DFT results

Crystal, Space group, Case, Functional, Remark, Total spin moment m_s of the cell [μ_B], Highest spin moment of any atom [μ_B]
rhombohedral CaBi₂TiO₆, R3, "Zn-for-Bi substitution (3-fold site), substituted fraction x = 1/6", TASK, -, 1, 0.224
Ba3NiO4, R-3c, "Ir substituting for Ni, 1 in 4", vdW-DF2, -, 4.996, 1.196
B-type scandium oxide, C2/m, "Cd-for-Sc substitution (site 2 of 3), substituted fraction x = 1/18", DFT (LDA), "doubtful: the moment doesn't fit the electron count, so bands are partly filled on this k-mesh", 0.870, 0.161
MnC4N6, P42/mnm, "B substituting for C, 12.5% B", vdW-DF2, not the ground state, 9, 4.419
rhombohedral KNa₂SbCl₆, R3, "neutral Cl self-interstitial, supercell size: 30 atoms", MS0, "doubtful: the moment doesn't fit the electron count, so bands are partly filled on this k-mesh", 0.503, 0.101
melilite-type strontium magnesium disilicate, -, "Au-for-Mg substitution, substituted fraction x = 1/4", DFT-PBEsol, -, 1, 0.299
AlN, F-43m, "Hf substituting for Al, 3.7% Hf", hybrid DFT (HSE06), doubtful, 0.250, 0.052
fergusonite lanthanum niobate, -, "Se-for-Nb substitution, substituted fraction x = 1/4", r2SCAN+rVV10, -, 1, 0.275